First-principles data

We ran TASK on S-decorated O vacancy near the interface of amorphous SiO2 on amorphous InGaZnO4 (0.3 Å into the amorphous SiO2 from interface 1) (remark: one site in one model; the passivant doesn't stay bonded at the defect; includes a wider rearrangement of the stack; its depth differs with its charge; the same calculation in HSE06 missed its lab check) and found that its trap energy ET − EV for the +4/+2 transition, with respect to the a-InGaZnO4 valence band is 0.16 eV.